[r²SCAN+SOC] Ti4InSnC2 (P-6m2), (11-20) surface, 4.7 Å film (remark: doubtful: it includes the strain energy of another functional's geometry): γ_surf = 2.20 J m⁻²
[r²SCAN] (001) Hf₂Ta₂C₃ surface (C2/m), film 15.9 angstroms in thickness: γ_surf = 2.53 J m⁻²
[r²SCAN] (110) TaW₂Mo₄ surface (I4mm), film 4.5 angstroms in thickness: γ_surf = 3.11 J m⁻²
[HSE06] (112̄0) ZrCuGa surface (P6̄m2), film 6.2 angstroms in thickness (remark: doubtful: it includes the strain energy of another functional's geometry): γ_surf = 1.92 J m⁻²
[MEAM (force field)] (100) TiCo₅ surface (Cmmm), film 5.2 angstroms in thickness: γ_surf = 2.52 J m⁻²
[HISS+SOC] (101̄0) TaMoAs₂ surface (P3̄m1), film 5.7 angstroms in thickness (remark: doubtful: it includes the strain energy of another functional's geometry): γ_surf = 1.31 J m⁻²
[r²SCAN] (110) MnPd₃Ga₂ surface (P4/mmm), film 8.9 angstroms in thickness: γ_surf = 1.02 J m⁻²
[r²SCAN] (110) Nb₈Pt surface (I4/mmm), film 13.7 angstroms in thickness: γ_surf = 2.65 J m⁻²